When Al4P2AsSb [#25] is calculated with GGA-PBEsol, the frequency of the lowest Γ-point optical mode (negative values denote imaginary frequencies) is 67.72 cm^-1. When 2H-tungsten diselenide [#194] (at 6 GPa) is calculated with DFT-LDA, the frequency of the lowest Γ-point optical mode (negative values denote imaginary frequencies) is 42.65 cm^-1. We ran PET-OMat-S (machine-learned potential) on ScGaN2 [#123] (on the lattice of ScInN2) and found that its frequency of the lowest Γ-point optical mode (negative values denote imaginary frequencies) is -160.6 cm^-1. When a sheet of InSe (+0.5% biaxial strain in its plane) is calculated with AM05, the frequency of the lowest Γ-point optical mode (negative values denote imaginary frequencies) is 35.84 cm^-1. We ran MACE-MPA-0 (machine-learned potential) on Pt2Si3 [#194] (-2.25% biaxial strain in the (0001) plane, other dimensions held) and found that its frequency of the lowest Γ-point optical mode (negative values denote imaginary frequencies) is 47.41 cm^-1. When BaPbZrSnO6 [#25] is calculated with SevenNet-l3i5 (machine-learned potential), the frequency of the lowest Γ-point optical mode (negative values denote imaginary frequencies) is -60.75 cm^-1. We ran PET-OMAD-S (machine-learned potential) on CuPS2 [#38] and found that its frequency of the lowest Γ-point optical mode (negative values denote imaginary frequencies) is -296.7 cm^-1. We ran GGA-PBEsol on CdHgTe2 [#156] (at 1 GPa) and found that its frequency of the lowest Γ-point optical mode (negative values denote imaginary frequencies) is 19.82 cm^-1. We ran PBE+D3(BJ) on SnSSe [#12] and found that its frequency of the lowest Γ-point optical mode (negative values denote imaginary frequencies) is 61.16 cm^-1. When Hg2SeTe [P3m1] (on the lattice of Cd2SeTe) is calculated with GGA-PBE, the frequency of the lowest Γ-point optical mode (negative values denote imaginary frequencies) is 16.57 cm^-1. We ran r²SCAN on hexagonal close-packed zinc (+2% uniaxial strain along [0001], other dimensions held) and found that its frequency of the lowest Γ-point optical mode (negative values denote imaginary frequencies) is 73.57 cm^-1. When HfNbZr2O8 [#121] is calculated with MACE-MPA-0 (machine-learned potential), the frequency of the lowest Γ-point optical mode (negative values denote imaginary frequencies) is 92.41 cm^-1. When calcium orthostannate [#55] is calculated with PET-MAD-S 1.6+D3(BJ) (machine-learned potential), the frequency of the lowest Γ-point optical mode (negative values denote imaginary frequencies) is 107.1 cm^-1. We ran PET-OMat-S (machine-learned potential) on InAlNSb [#156] (+2% uniaxial strain along [0001]) and found that its frequency of the lowest Γ-point optical mode (negative values denote imaginary frequencies) is 58.94 cm^-1. When titanium dioxide(B) [#12] (at 6 GPa) is calculated with PET-OMat-S (machine-learned potential), the frequency of the lowest Γ-point optical mode (negative values denote imaginary frequencies) is 120.5 cm^-1. We ran DFT-LDA on Co2RuSi [#225] (remark: doubtful) and found that its frequency of the lowest Γ-point optical mode (negative values denote imaginary frequencies) is 78.53 cm^-1. We ran GGA-PBEsol on InGaAs2 [P3m1] (+0.75% biaxial strain in the (11-20) plane) and found that its frequency of the lowest Γ-point optical mode (negative values denote imaginary frequencies) is 44.67 cm^-1. We ran GGA-PBE on Cu2SSe [#160] and found that its frequency of the lowest Γ-point optical mode (negative values denote imaginary frequencies) is 58.68 cm^-1. When platinum diphosphide [#15] (on the lattice of NiP2) is calculated with GGA-PBE, the frequency of the lowest Γ-point optical mode (negative values denote imaginary frequencies) is 95.77 cm^-1. When SiGe [#166] (+2% uniaxial strain along [11-20]) is calculated with GGA-PBEsol, the frequency of the lowest Γ-point optical mode (negative values denote imaginary frequencies) is 78.81 cm^-1. When Ge2CO2 [#119] is calculated with PBE+D3(BJ), the frequency of the lowest Γ-point optical mode (negative values denote imaginary frequencies) is 161.5 cm^-1 and the mean electronic dielectric constant ε_∞ is 5.024. When barium zirconium sulfide [#194] is calculated with SevenNet-0 (machine-learned potential), the frequency of the lowest Γ-point optical mode (negative values denote imaginary frequencies) is -53.62 cm^-1. When cubic barium zirconate (at 6 GPa) is calculated with GGA-PBE, the frequency of the lowest Γ-point optical mode (negative values denote imaginary frequencies) is 114.7 cm^-1. We ran GGA-PBE on Mg2SnGeO6 [#146] and found that its frequency of the lowest Γ-point optical mode (negative values denote imaginary frequencies) is 163.1 cm^-1. When Au4AsF [#215] is calculated with PET-MAD-S 1.6 (machine-learned potential), the frequency of the lowest Γ-point optical mode (negative values denote imaginary frequencies) is -26.15 cm^-1. We ran DFT-LDA on a 2D slab of indium monotelluride (+1% biaxial strain in its plane) and found that its frequency of the lowest Γ-point optical mode (negative values denote imaginary frequencies) is 31.48 cm^-1. When alpha-cristobalite SiO2 [P41212] is calculated with GGA-PBEsol, the frequency of the lowest Γ-point optical mode (negative values denote imaginary frequencies) is 38.67 cm^-1. We ran PET-OMat-S+D3(BJ) (machine-learned potential) on Cu2ZnGeSe4 [I-4] and found that its frequency of the lowest Γ-point optical mode (negative values denote imaginary frequencies) is 53.77 cm^-1. When nickel monoboride [#194] is calculated with r²SCAN, the frequency of the lowest Γ-point optical mode (negative values denote imaginary frequencies) is 202.3 cm^-1. We ran SevenNet-0 (machine-learned potential) on GeSi5 [#119] (-1.5% biaxial strain in the (001) plane) and found that its frequency of the lowest Γ-point optical mode (negative values denote imaginary frequencies) is 129.7 cm^-1. We ran PET-OMat-S (machine-learned potential) on cobalt disilicide [#123] and found that its frequency of the lowest Γ-point optical mode (negative values denote imaginary frequencies) is 194.4 cm^-1. Experiment gives unstrained GaN (P63mc) an electronic permittivity of 5.3. Experiment gives unstrained GaN (wurtzite, P63mc) a refractive index of 2.4 (at 555 nm, 300 K). When wurtzite GaN [P63mc] (+0.75% biaxial strain in the (0001) plane) is calculated with GGA-PBEsol, the frequency of the lowest Γ-point optical mode (negative values denote imaginary frequencies) is 139.3 cm^-1, the mean electronic dielectric constant ε_∞ is 5.894 and the mean long-wavelength refractive index is 2.428.